Simulation summary

Compound	Symmetry	Functional	Magnetization M [μB per atom]
orthorhombic PdTeCl	No. 59	HSEsol	0.00